Within rev-vdW-DF2, the transition state for diffusion of H into the Al-terminated γ-TiAl(110) surface (indices of the four-atom cell, the most weakly bound atom of an adsorbed layer of 10.2 H atoms/nm² (7 per cell), with the others left on the surface, between its most stable site up to 2.15 Å deep and that 2.15 to 5 Å deep) is found to have a H local-mode frequency, lower of two normal to the migration path, host frozen of 1492 cm^-1 and a ν⊥(H) (higher of two modes perpendicular to the path, fixed host) of 1812 cm^-1.

Within rev-vdW-DF2, the TS for inward diffusion of H into the stepped Ru(10-15) surface (weakest-bound H_ads of 10 per cell (9.9 atoms nm⁻²), between its minimum-energy sites on the surface and in the first 2.15 Å below, coadsorbates staying on the surface) is found to have a H local-mode frequency, lower of two normal to the migration path, host frozen of 1668 cm^-1 and a ν⊥(H) (higher of two modes perpendicular to the path, fixed host) of 1809 cm^-1.